Q: What does HSE06 give for GaAgCoSe2S (space group P1) (remark: not the ground state)?
A: The formation energy is -0.7 eV/atom.

Q: What does MS0 give for AlGa2P2As (space group P3m1)?
A: The formation energy is -0.5 eV/atom.

Q: What does vdW-DF-cx give for Ni5Cr (space group Cmmm) (remark: doubtful: it includes the strain energy of another functional's geometry)?
A: The formation energy is 0.0 eV/atom.

Task: estimate the LDA result for Cd3HgSSe3 (space group Cm) (remark: doubtful: it includes the strain energy of another functional's geometry).
Answer: formation energy -0.5 eV/atom

Task: estimate the MS-B86bl result for ZnMgKBO3Cl2 (space group R3).
Answer: formation energy -2.1 eV/atom

Q: What does HSE06 give for AuRb2As (space group Cmcm)?
A: The formation energy is -0.5 eV/atom.

Q: What does PBEsol give for Li2RbSb (space group R-3m)?
A: The formation energy is -0.6 eV/atom.

Q: What does PBEsol give for Mo2Ta2GeSi (space group P4mm)?
A: The formation energy is -0.3 eV/atom.

Q: What does LDA give for Ga2InP3 (space group P63mc)?
A: The formation energy is -0.3 eV/atom.

Task: estimate the PET-OMAD-S (machine-learned potential) result for TiZr2S2Se4 (space group C2/m) (remark: doubtful: it includes the strain energy of another functional's geometry).
Answer: formation energy -1.3 eV/atom

Q: What does r²SCAN give for Ir2CuAl (space group P4mm)?
A: The formation energy is -0.2 eV/atom.

Task: estimate the HSE06 result for Mo2HfN (space group Cmmm).
Answer: formation energy -0.4 eV/atom